{"formula": "Al2InNP2", "sg": "Pm", "xc": "TPSS", "remark": "doubtful: the gap is so narrow that the bands may be inverted", "mean electron effective mass [electron masses]": 0.15}
{"formula": "CdZnNb2O7", "sg": "C2", "xc": "PBE", "remark": "doubtful", "mean electron effective mass [electron masses]": 1.09}
{"formula": "NaAg3Li4S4", "sg": "P-43m", "xc": "PBE", "mean electron effective mass [electron masses]": 0.20}
{"formula": "BiAuO3", "sg": "Ama2", "xc": "LDA", "mean electron effective mass [electron masses]": 1.12}
{"formula": "RhCuF8", "sg": "Imm2", "xc": "r2SCAN+rVV10", "remark": "doubtful: the gap is so narrow that the bands may be inverted", "mean electron effective mass [electron masses]": 5.31}
{"formula": "PbFCl-type SrFI", "xc": "PBE+D3(BJ)", "mean electron effective mass [electron masses]": 0.42}
{"formula": "TiSi3O8", "sg": "P3m1", "xc": "r2SCAN", "remark": "doubtful", "mean electron effective mass [electron masses]": 4.90}
{"formula": "Cd3Se2S", "sg": "Cc", "xc": "PBEsol", "mean electron effective mass [electron masses]": 0.07}
{"formula": "CsKNaAlH6", "sg": "F-43m", "xc": "PBEsol+D3(BJ)", "mean electron effective mass [electron masses]": 0.38}
{"formula": "SbI3Cl3F5", "sg": "P1", "xc": "LDA", "remark": "doubtful", "mean electron effective mass [electron masses]": 2.32}
{"formula": "In5AlAs6", "sg": "Pmm2", "xc": "r2SCAN", "mean electron effective mass [electron masses]": 0.03}
{"formula": "SbPO4", "sg": "P21/m", "xc": "PBE+D3(BJ)", "remark": "doubtful", "mean electron effective mass [electron masses]": 1.78}
{"formula": "B3PN2", "sg": "Cmc21", "xc": "PBE", "remark": "doubtful", "mean electron effective mass [electron masses]": 0.40}
{"formula": "CdZnNbVO7", "sg": "P1", "xc": "AM05", "mean electron effective mass [electron masses]": 1.69}
{"formula": "ordered Zr0.25Ti0.75CoSb", "sg": "P-43m", "xc": "LAK", "mean electron effective mass [electron masses]": 1.97}
{"formula": "I-Cu2WS4", "xc": "LDA", "remark": "doubtful", "mean electron effective mass [electron masses]": 1.07}
{"formula": "Y2TaNbO8", "sg": "P2", "xc": "PBE", "mean electron effective mass [electron masses]": 3.69}
{"formula": "ordered GaSe0.5S0.5", "sg": "P3m1", "case": "free-standing 2D crystal, 2 ML", "xc": "PBE+D3", "remark": "doubtful", "mean electron effective mass [electron masses]": 0.43}
{"formula": "Ba2Sr2Zr2SnPbO12", "sg": "P-4m2", "xc": "PBEsol", "mean electron effective mass [electron masses]": 0.38}
{"formula": "ordered Na0.25Li0.75I", "sg": "Pm-3m", "xc": "PBEsol", "mean electron effective mass [electron masses]": 0.29}
{"formula": "ordered W0.25Mo0.75S2", "sg": "Cm", "case": "free-standing 2D crystal, layer count 1", "xc": "r2SCAN+rVV10", "mean electron effective mass [electron masses]": 0.41}
{"formula": "Hf2SnS6", "sg": "C2/m", "case": "free-standing 2D crystal, layer count 1", "xc": "PBE+D3(BJ)", "mean electron effective mass [electron masses]": 0.47}
{"formula": "NaYSeS", "sg": "Cm", "xc": "PBEsol", "remark": "doubtful", "mean electron effective mass [electron masses]": 0.51}
{"formula": "ordered Sn0.25Ge0.25Si0.5O2", "sg": "P1", "xc": "PBE", "mean electron effective mass [electron masses]": 0.65}